DFT results

rev-vdW-DF2 predicts that MoH2Cp adsorbed on Si-terminated tetragonal MoSi2(112) (remark: some starts fell apart, so it may be short-lived) has a length of the longest Mo-H bond within the adsorbed species of 1.88 Å.